Computed values

With r²SCAN, we obtain for Ti6RuAl [C2/m, no. 12] a C11 of 214 GPa, a C12 of 78.5 GPa, a C13 of 82.5 GPa, a C22 of 229 GPa, a C23 of 90.6 GPa and a C33 of 215 GPa.
With r2SCAN+rVV10, we obtain for C12H8O2S [P2_1, no. 4] a C46 of 1.2 GPa.
Calculations on MgCo2Mn2O8 [Imm2] with r2SCAN+U yield a C11 of 262 GPa, a C12 of 88.5 GPa, a C13 of 127 GPa, a C22 of 288 GPa, a C23 of 117 GPa and a C33 of 226 GPa.
Calculations on LaPt2Al4 [Pnma, no. 62] with r²SCAN yield a C44 of 54.3 GPa, a C55 of 47.2 GPa and a C66 of 49.3 GPa.